Relaxed structures from a DFT study of these cases:
- Nb in place of one W atom in the top plane of the W(100) surface
- Nb in place of one W atom 1.5 Å below the W(100) surface
- Nb in place of one W atom 3.1 Å below the W(100) surface
- Nb in place of one W atom 4.6 Å below the W(100) surface

They can include metastable forms, forms that only their symmetry keeps from distorting, and reference structures, such as a clean host or a free molecule. Many lattices were held, and may come from another functional. Learned potentials proposed many of the starting structures, and made any amorphous part.

A slab (1 Nb and 55 W atoms), relaxed in rev-vdW-DF2 with the first 16 atoms held:
56
Lattice="8.9724 0 0 0 8.9724 0 0 0 23" pbc="T T F"
W 2.243 0 5.5
W 6.729 0 5.5
W 0 2.243 5.5
W 4.486 2.243 5.5
W 2.243 4.486 5.5
W 6.729 4.486 5.5
W 0 6.729 5.5
W 4.486 6.729 5.5
W 0 0 7.086
W 4.486 0 7.086
W 2.243 2.243 7.086
W 6.729 2.243 7.086
W 0 4.486 7.086
W 4.486 4.486 7.086
W 2.243 6.729 7.086
W 6.729 6.729 7.086
W 2.246 0.001 8.661
W 6.731 0 8.662
W 4.485 2.243 8.664
W 8.971 2.243 8.664
W 2.246 4.485 8.661
W 6.731 4.486 8.662
W 4.484 6.729 8.664
W 8.97 6.729 8.661
W 0.001 0.001 10.248
W 4.487 0.002 10.248
W 2.244 2.243 10.247
W 6.727 2.243 10.247
W 0.001 4.485 10.248
W 4.487 4.485 10.248
W 2.241 6.729 10.247
W 6.726 6.729 10.249
W 2.26 0.005 11.818
W 6.741 0.001 11.821
W 4.468 2.243 11.836
W 8.965 2.243 11.825
W 2.26 4.481 11.818
W 6.742 4.486 11.821
W 4.47 6.729 11.824
W 8.954 6.729 11.815
W 4.515 0 13.427
W 2.208 2.243 13.437
W 6.695 2.243 13.412
W 0.037 4.488 13.416
W 4.515 4.486 13.427
W 2.2 6.729 13.406
W 6.689 6.729 13.421
W 0.037 8.971 13.416
W 6.986 0.003 14.891
W 8.72 2.243 14.897
W 2.454 4.531 14.879
W 6.986 4.483 14.891
W 4.233 6.729 14.895
W 8.724 6.729 14.892
W 2.454 8.928 14.879
Nb 4.255 2.244 15.023

A slab (1 Nb and 55 W atoms), relaxed in rev-vdW-DF2 with the first 16 atoms held:
56
Lattice="8.9724 0 0 0 8.9724 0 0 0 23" pbc="T T F"
W 2.243 0 5.5
W 6.729 0 5.5
W 0 2.243 5.5
W 4.486 2.243 5.5
W 2.243 4.486 5.5
W 6.729 4.486 5.5
W 0 6.729 5.5
W 4.486 6.729 5.5
W 0 0 7.086
W 4.486 0 7.086
W 2.243 2.243 7.086
W 6.729 2.243 7.086
W 0 4.486 7.086
W 4.486 4.486 7.086
W 2.243 6.729 7.086
W 6.729 6.729 7.086
W 2.245 0 8.661
W 6.732 0.001 8.662
W 4.484 2.243 8.659
W 8.971 2.243 8.662
W 2.245 4.486 8.661
W 6.732 4.486 8.662
W 4.485 6.729 8.661
W 8.971 6.729 8.664
W 2.241 2.243 10.249
W 4.488 4.487 10.245
W 6.729 6.729 10.247
W 4.488 8.971 10.245
W 0.002 0 10.251
W 6.728 2.243 10.251
W 0.002 4.486 10.251
W 2.24 6.729 10.25
W 4.473 2.243 11.81
W 8.954 2.243 11.827
W 2.258 4.493 11.821
W 6.747 4.488 11.819
W 4.474 6.729 11.817
W 8.954 6.729 11.826
W 2.258 8.966 11.821
W 6.747 8.971 11.819
W 4.528 0.006 13.417
W 6.681 2.243 13.419
W 0.034 4.491 13.431
W 4.529 4.481 13.416
W 2.211 6.729 13.414
W 6.685 6.729 13.421
W 0.034 8.968 13.43
Nb 2.204 2.243 13.455
W 4.294 2.243 14.893
W 8.676 2.243 14.917
W 2.518 4.548 14.913
W 6.972 4.503 14.901
W 4.253 6.73 14.902
W 8.71 6.73 14.904
W 2.518 8.91 14.913
W 6.972 8.956 14.901

A slab (1 Nb and 55 W atoms), relaxed in rev-vdW-DF2 with the first 16 atoms held:
56
Lattice="8.9724 0 0 0 8.9724 0 0 0 23" pbc="T T F"
W 2.243 0 5.5
W 6.729 0 5.5
W 0 2.243 5.5
W 4.486 2.243 5.5
W 2.243 4.486 5.5
W 6.729 4.486 5.5
W 0 6.729 5.5
W 4.486 6.729 5.5
W 0 0 7.086
W 4.486 0 7.086
W 2.243 2.243 7.086
W 6.729 2.243 7.086
W 0 4.486 7.086
W 4.486 4.486 7.086
W 2.243 6.729 7.086
W 6.729 6.729 7.086
W 2.245 0 8.668
W 6.731 0 8.662
W 4.485 2.242 8.663
W 8.969 2.242 8.663
W 2.245 4.486 8.662
W 6.731 4.486 8.668
W 4.485 6.731 8.663
W 8.969 6.731 8.663
W 2.241 2.232 10.245
W 4.499 4.486 10.244
W 8.962 4.486 10.244
W 2.241 6.74 10.245
W 4.49 0 10.252
W 8.97 0 10.252
W 6.728 2.24 10.251
W 6.728 6.733 10.251
W 2.258 0 11.827
W 6.743 0 11.823
W 4.473 2.241 11.825
W 8.955 2.24 11.825
Nb 2.258 4.486 11.835
W 6.746 4.486 11.824
W 4.473 6.732 11.825
W 8.955 6.732 11.825
W 0.036 0 13.426
W 4.527 0 13.43
W 2.206 2.233 13.441
W 6.691 2.24 13.426
W 0.03 4.486 13.436
W 4.54 4.486 13.439
W 2.206 6.739 13.441
W 6.69 6.732 13.426
W 2.494 0 14.905
W 6.98 0 14.902
W 4.245 2.242 14.904
W 8.717 2.238 14.904
W 2.51 4.486 14.917
W 6.975 4.486 14.902
W 4.246 6.731 14.904
W 8.716 6.734 14.904

A slab (1 Nb and 55 W atoms), relaxed in rev-vdW-DF2 with the first 16 atoms held:
56
Lattice="8.9724 0 0 0 8.9724 0 0 0 23" pbc="T T F"
W 2.243 0 5.5
W 6.729 0 5.5
W 0 2.243 5.5
W 4.486 2.243 5.5
W 2.243 4.486 5.5
W 6.729 4.486 5.5
W 0 6.729 5.5
W 4.486 6.729 5.5
W 0 0 7.086
W 4.486 0 7.086
W 2.243 2.243 7.086
W 6.729 2.243 7.086
W 0 4.486 7.086
W 4.486 4.486 7.086
W 2.243 6.729 7.086
W 6.729 6.729 7.086
W 2.245 0.011 8.66
W 6.731 0.002 8.664
W 4.487 2.243 8.664
W 8.968 2.243 8.664
W 2.245 4.475 8.66
W 6.731 4.484 8.664
W 4.494 6.729 8.66
W 8.96 6.729 8.661
W 4.492 0.005 10.254
W 8.969 0.005 10.254
W 2.242 2.243 10.253
W 6.728 2.243 10.253
W 4.492 4.481 10.254
W 8.969 4.481 10.254
Nb 2.242 6.729 10.258
W 6.727 6.729 10.253
W 2.259 0.011 11.833
W 6.745 0.004 11.826
W 4.474 2.243 11.827
W 8.954 2.243 11.827
W 2.259 4.474 11.833
W 6.745 4.482 11.826
W 4.481 6.729 11.833
W 8.945 6.729 11.831
W 0.041 0.001 13.432
W 4.528 0 13.432
W 2.204 2.243 13.428
W 6.689 2.243 13.431
W 0.041 4.486 13.432
W 4.528 4.486 13.432
W 2.2 6.729 13.438
W 6.691 6.729 13.425
W 2.501 -0.001 14.91
W 4.236 2.243 14.904
W 8.721 2.244 14.902
W 2.501 4.486 14.91
W 6.981 4.488 14.903
W 4.231 6.729 14.908
W 8.716 6.73 14.91
W 6.981 8.971 14.902
